Computed values

* rhombohedral LaAlO3 (R-3c), interstitial Fe: DD-RSH-CAM (remark: a lower state may be missing; less sure for a partly filled d or f shell; r2SCAN misplaces the host's 4f levels; the host's gap may be too wide; this method missed its lab check) (3+/2+) defect level above the top of the valence band 1.98 eV, (3+/2+) defect level below the bottom of the conduction band 4.44 eV, (2+/1+) defect level above the top of the valence band 4.40 eV, (2+/1+) defect level below the bottom of the conduction band 2.02 eV, (1+/0) defect level above the top of the valence band 5.53 eV, (1+/0) defect level below the bottom of the conduction band 0.89 eV
* adsorbate-free W(110), intact adsorbed BuSH, adsorbed at a surface density of 0.88 × 10¹⁴ per cm²: r2SCAN on r2SCAN+rVV10 geometries (remark: at best metastable, as a reacted form is lower) work function after adsorption 3.89 eV
* α-cristobalite SiO<sub>2</sub>(101) surface with 4.9 single silanol groups/nm², reaction Sn-O-H* + SiCl4 → Sn-O-SiCl3* + HCl (next cycle's ligand exchange; following O-H* + SnCl4 → O-SnCl3* + HCl and then O-SnCl3* + H2O → O-SnCl2(OH)* + HCl and then O-SnCl2(OH)* + H2O → O-SnCl(OH)2* + HCl and then O-SnCl(OH)2* + H2O → O-Sn(OH)3* + HCl; the grafted Sn is bonded to one O and one OH of the surface), cell area 1.63 nm²: HSE06-D3(BJ)//r2SCAN+rVV10 (remark: not checked against measurements; the starting surface has a lower form) pre-reaction adsorption energy (negative = energetically favorable) -0.60 eV, reaction energy with reactants and products at infinite separation -0.64 eV, E(separated products) − E(separated reactants) at the best site found -0.71 eV, ΔE<sub>rxn</sub> from separated reactants to products still adsorbed on the surface -0.96 eV, desorption energy of the gaseous byproduct 0.31 eV
* p(2×2) asymmetric-dimer reconstruction of clean Ge(100), C atom (in C4H10Ga; bonded to 2 H, C and Ga; one of 2 alike) of reacted GaEt3 (split into C4H10Ga (on Ge) and C2H5 (on Ge)), adsorbed at a surface density of 0.78 × 10¹⁴ per cm²: HSE06 ΔSCF on r2SCAN+rVV10 geometries (remark: its lab check passed, but had no case like this; other products may be lower) C 1s BE (vs. E<sub>vac</sub> of the adsorbate-free surface, one-point calibration to experiment) 288.12 eV
* rutile TiO2 (P42/mnm), Co on Ti's site, charge -2, spin 3/2, about D2h symmetry, nucleus: Co with 6 O at 2.05 to 2.08 Å, part of the defect and with the most spin: PBEsol on HSE06 geometries (remark: transition-metal guests' couplings missed their lab check; the orbital term is left out, and may be large) isotropic hyperfine coupling constant of ⁵⁹Co -139 MHz, ⁵⁹Co anisotropic HFCC T (A<sub>∥</sub> = a<sub>iso</sub> + 2T) -25.3 MHz
* an N vacancy near the interface of Si4O5N2 on Si(001), 1.7 Å into the amorphous Si4O5N2 from interface 1, at a site bonded to 3 Si: r2SCAN (remark: one site in one model; the carrier is trapped on other atoms nearby; its rebonding leaves an atom further out short of a bond; not converged with the cell's size; the same calculation in HSE06 missed its lab check) defect level (0/-1) above E<sub>V</sub> of silicon 0.57 eV
* pristine (10-10) face of GaN, ordered monolayer of the carboxylic acid C3H6O2 (R-COOH → RCOO* + H*, R = ethyl, H* on a surface anion): optB88-vdW on rev-vdW-DF2 geometries (remark: not checked against measurements; a small difference, which magnifies errors) incremental reaction energy per added molecule (2.43 → 3.04 nm⁻², negative if exothermic) -3.8 eV, incremental reaction energy per added molecule (3.04 → 4.06 nm⁻², negative if exothermic) -2.5 eV
* amorphous InGaZnO_x (In/Ga/Zn molar ratio 4/1/1), In atom (with a share of the trapped electrons; neighbours O at 2.14, 2.15, 2.19 and 2.23 Å; nearest metal In at 2.87 Å; 2.23 Å from the defect) at an O vacancy (charge 0; the missing O was bonded to 3 In and 1 Zn; nearest metals In at 1.9 Å, In at 2.2 Å, Zn at 2.5 Å, In at 2.6 Å and Ga at 3.2 Å): r2SCAN (remark: such values missed their lab check, which had only other elements; a learned potential made the glass) QCC C_Q for In-115 226 MHz, quadrupole asymmetry parameter η 0.74
* amorphous Ga-Zn mixed oxide with a molar Ga-to-Zn ratio of 2:1, O atom (neighbours Ga at 1.83 Å (which has 3 O), Zn at 1.90 Å (4 O), Zn at 1.97 Å (4 O); 1.8 Å from the defect) at an O vacancy with one H 3.5 Å away (charge -1; as H on metal; the missing O was bonded to 2 Ga and 1 Zn; the metals nearest to the vacant site are Ga at 1.3 Å, Ga at 1.8 Å, Zn at 2.1 Å, Ga at 3.2 Å and Ga at 3.5 Å): HSE06 on r2SCAN geometries (remark: such values missed their lab check; a learned potential made the glass; metals trap two of the electrons) electric quadrupole coupling constant C_Q of the O-17 nucleus 4.00 MHz, quadrupole asymmetry parameter η 0.26
* EtSH adsorbed on bare tetragonal SrTiO3(001), SrO-ended, coverage 0.83 per nm², reacted: split into C2H5S (on Sr) and H (on O), 1 S-H bond opened: HSE06-D3//r2SCAN+rVV10 (remark: not checked against measurements; the real surface's reconstruction is left out; other products may be lower) ΔE<sub>ads</sub>, reactive, from the gas phase (exothermic < 0) -2.11 eV
* free-standing (-111) slab of monoclinic (P21/c) HfO<sub>2</sub> with 6 cation layers, bare slab, 1 Ba_Hf + 1 V_O per 44 Å² cell, Ba in the topmost cation layer: r2SCAN+rVV10 (remark: not checked against measurements) average bond-vector change from doping in cation layer 1, counting from the doped side 0.55 Å, average bond-vector change from doping in cation layer 2, counting from the doped side 0.08 Å, average bond-vector change from doping in cation layer 3, counting from the doped side 0.02 Å, average bond-vector change from doping in cation layer 4, counting from the doped side 0.01 Å, average bond-vector change from doping in cation layer 5, counting from the doped side 0.00 Å, average bond-vector change from doping in cation layer 6, counting from the doped side 0.01 Å
* cubic ZrC (Fm-3m), diffusion of interstitial O, O substitutional on a C site by kick-out in the ground state, highest saddle of 3D migration, O coordinated by 1 C: r2SCAN lower vibrational energy ħω of O perpendicular to the migration path (host atoms fixed) 88 meV, ħω of O (stiffer of two modes perpendicular to the path, fixed host) 97 meV
* the reaction HfCpCl3* → HfCl3* + (Cp)* on Si-terminated HfSi(210) (axes b < c < a): r2SCAN+rVV10//rev-vdW-DF2 (remark: the same calculation in rev-vdW-DF2 missed its lab check; DFT didn't follow the whole path) forward barrier E<sub>a</sub>,fwd, referenced to the adsorbed reactant 0.83 eV, saddle-point energy with respect to the gaseous reactant -1.66 eV
* monoclinic HfO2 (P21/c), P on O's site, threefold O site, charge -1, P relaxed off the site, no free-carrier scattering, averaged over directions: r2SCAN + T-matrix and Boltzmann transport (remark: this method missed its lab check on dopants that give free carriers; the defect's scattering is probably a little low; the host's anharmonic force constants fit less well than usual) critical defect density n<sub>c</sub> for a 10% loss of lattice thermal conductivity (LTC) at 300 K 3.3e+19 cm⁻³, critical defect density n<sub>c</sub> for a 50% loss of lattice thermal conductivity (LTC) at 300 K 5.2e+20 cm⁻³
* 4H-SiC, Au atom occupying a Si lattice site (Au<sub>Si</sub>), 4H polytype, charge +1, spin 1, on the hexagonal site of Si, about Cs symmetry, nucleus: Si with 4 C at 1.86 to 1.89 Å, 3.78 Å from the atom with the most spin, mean of 2 alike: DD-PBE0 on HSE06 geometries (remark: the ground state is unsure; the isotropic part lacks core polarization) ²⁹Si isotropic hyperfine coupling constant 8.79 MHz, anisotropic ²⁹Si hyperfine constant b (A∥ = a + 2b) -0.19 MHz
* amorphous In-Ga-Zn oxide (In:Ga:Zn = 2:3:1), Zn atom (bonded to 4 O; 3.47 Å from the defect) at an O vacancy holding one H (charge +1; as H on metal; the missing O was bonded to 2 In and 2 Ga; nearest metals Ga at 1.9 Å, Ga at 2.2 Å, In at 2.4 Å, In at 2.4 Å and Zn at 3.5 Å): r2SCAN (remark: not checked against measurements; a learned potential made the glass; without the cell's charged background, about 0.2 eV higher per unit of positive charge; with the core hole its sign may differ) initial-state chemical shift of the Zn 1s binding energy from its mean in the defect-free film -0.09 eV, initial-state Zn 1s core-level binding energy shift relative to the same atom in the defect-free structure 0.04 eV
* alpha-Al2O3 (R-3c), Hf on Al's site next to Hf on Al's site, charge -1, spin 1/2, about Ci symmetry, nucleus: Hf with 6 O at 2.07 to 2.21 Å, part of the defect and with the most spin, mean of 2 alike: HSE06 (remark: hardly checked against measurements for such a metal; the orbital term is left out, and may be large; the isotropic part lacks core polarization) ¹⁷⁷Hf HFC principal value A<sub>ii</sub> (lowest in magnitude) -2.23 MHz, principal component of A(¹⁷⁷Hf) with the second-largest magnitude 17.3 MHz, ¹⁷⁷Hf principal hyperfine coupling constant (largest in magnitude) 30.8 MHz
* the aqueous cleavage of the Ti-O bond of Ti(OH)3-OTi(OH)3 (a cluster model of TiO2) by acid hydrolysis with H3O⁺, 4 further explicit waters, etchant at 1 mol/L, hydrolysis: LC-ωPBE-D3(BJ)/SMD//B3LYP-D4 (remark: this method missed its lab check; the metal has fewer neighbors than in many solids, so may react far more easily than its film; the metal may hold too few waters; ωB97M-V's barriers on metals are below measured ones; forms with a further bridge, which can be much lower, were left out) Gibbs free energy barrier at 25 °C (largest rise from the reactants or any preceding minimum) 45.8 kJ/mol, log10 of the reaction rate per bond in 1/s from the Eyring equation at 25 °C with 1 M etchant 4.8
* tetragonal MgZnSe<sub>2</sub> (P-4m2), Ga atom occupying a Zn lattice site (Ga<sub>Zn</sub>), ordered phase of the alloy: DD-RSH-CAM d<sub>min</sub>(Ga–Se), q = +1 2.42 Å, Ga displacement from the ideal lattice site, charge state +1 0.00 Å, d<sub>min</sub>(Ga–Se), q = -1 2.57 Å, Ga displacement from the ideal lattice site, charge state -1 1.58 Å
* model 2 of the amorphous SiO<sub>2</sub>/amorphous InGaZnO<sub>4</sub> heterostructure, O atom (bonded to 1 H at 0.97 Å, 2 Zn at 1.97 to 2.00 Å and 1 In at 2.44 Å; bonded to the added H; 1.1 Å into the amorphous InGaZnO4 from the interface) at an O vacancy with added H (charge +3; 0.3 Å into the amorphous InGaZnO4 from the interface) in a stack: PBEsol ΔSCF on HSE06 geometries (remark: atoms' shifts narrowly missed their lab check; one small model of the interface; includes a wider rearrangement of the stack; atoms move off their sites; the passivant doesn't stay bonded at the defect) O 1s core-electron binding energy shift (ΔCEBE), zeroed at the interior average of the amorphous InGaZnO<sub>4</sub> film without the defect 2.71 eV, initial-state term of the O 1s XPS chemical shift, measured from the mean peak position within the amorphous InGaZnO<sub>4</sub> layer of the model without the defect 1.88 eV, screening contribution to the O 1s binding-energy shift with respect to the average inside the a-InGaZnO<sub>4</sub> without the defect 0.83 eV
* wurtzite BeO (P63mc), B on Be's site, net spin 0 μB at charge -3 and 1 μB at charge -4, in a metastable form at charge -4: r2SCAN (remark: the same atoms are lower as another defect; an unsure charge correction) mass-weighted lattice relaxation ΔQ between the -3 and -4 charge states 2.77 amu^½ Å, largest atomic displacement between the -3 and -4 charge states 0.66 Å
* rutile SnO<sub>2</sub>, Ga–N complex (Ga<sub>Sn</sub>–N<sub>O</sub>), charge -1, spin 1/2, about C2v symmetry, nucleus: O with 3 Sn at 2.05 to 2.07 Å, 3.22 Å from the atom with the most spin, mean of 2 alike: r2SCAN on HSE06 geometries (remark: in a test radical the isotropic part was over 25% off the all-electron value) isotropic ¹⁷O HFCC 2.63 MHz, ¹⁷O anisotropic HFCC A<sub>aniso</sub> (A∥ = A<sub>iso</sub> + 2A_aniso) 0.32 MHz
* bare, unpassivated (100) TiN, Ti atom (in Cl2Ti; bonded to 2 Cl, and to N of the surface) of the adsorbed product of the step TiCl3* → TiCl2* + Cl* (earlier: TiCl4 dissociates at its bond to Cl), adsorbed at a surface density of 0.86 × 10¹⁴ per cm²: PBEsol ΔSCF on r2SCAN+rVV10 geometries (remark: not checked against measurements; the product may have lower forms; less sure for a transition metal in a compound) work-function-corrected Ti 2p3/2 binding energy shift vs. Ti with 4 bonded Cl neighbours in TiCl<sub>4</sub> vapour (Φ of the adsorbate-free surface added) -7.43 eV
* the gas-phase dissociative electron attachment e⁻ + Pt(CO)2(NMe3) → Pt(CO)2⁻ + NMe3: B2GP-PLYP-D3(BJ)//ωB97X-D3(BJ) (remark: not checked against measurements) thermodynamic threshold energy at 0 K -0.11 eV